r²SCAN gives Li3Ti3V5Co8Si8 [Pmm2] a calculated least direct gap of 1.08 eV.
HSE06 gives Heusler Fe₂VAl a calculated least direct gap of 1.37 eV.
r²SCAN predicts that MgInSbTe [Pmn21] has a bulk modulus of 39 GPa.
r²SCAN predicts that the (110) surface of NiGaSi [F-43m] (no spin) has a surface energy of 1.50 J/m2.
r²SCAN gives a (010)-oriented surface of KRh₂O₄ [Pmmn, no. 59] a surface energy of 0.45 J/m2.
r²SCAN predicts that a (111)-oriented surface of Li₂RhSb [F4̄3m, no. 216] has an adsorption energy of whole H2 in r2SCAN of -0.06 eV.
r2SCAN0 gives Ba7Ca8CdO16 [Pmn21] a volume of 17.2 Å³/atom.
a hydrogen-like model (on r2SCAN+rVV10's band mass) gives interstitial H in sodium indate (NaInO₂) [R3̄m, no. 166] (remark: a hydrogen-like estimate) an interstitial hydrogen's donor level below the conduction-band bottom, by HSE06 of 0.05 eV and a defect's deepest level by HSE06, from the nearer band edge of 0.05 eV.
r²SCAN gives a (100)-oriented surface of zinc silicon phosphide (ZnSiP₂) [Pna2₁, no. 33] a surface energy of 1.04 J/m2.
r²SCAN gives a (101̄2)-oriented surface of Ta₄GeC₃ [P6₃/mmc, no. 194] a surface energy of 2.14 J/m2.
r²SCAN gives CsCa3Ir [P21/c] a density of 3.15 g/cm³, a cohesive energy of 2.97 eV/atom and a states at Fermi level of 0.55 per eV per atom.
r²SCAN gives HfTiSi₃Se [Cmcm, no. 63] a volume of 16.7 Å³/atom.
r²SCAN predicts that the (10-17) surface of Ni5Ge3 [R-3m] (no spin) has a work function of 4.62 eV.
r2SCAN+rVV10 gives Dy₆OsO₁₂ [R3̄, no. 148] an electrons' distance to the next band at their edge of 4.16 eV, a holes' least distance to the next band, among the states near their edge of 0.10 eV, a hole mass in the lightest direction of 4.62 mₑ, a hole mass in the heaviest direction of 4.66 mₑ, a distance from the holes' edge to the other spin's of 0.99 eV and a holes' distance to the next band at their edge of 0.29 eV.
r2SCAN+rVV10 predicts that CdBrCl [Pnma] has a formation energy of -1.22 eV/atom.
r²SCAN predicts that CaNiPd₄Zn₄ [P4/m, no. 83] has a bulk modulus of 122 GPa.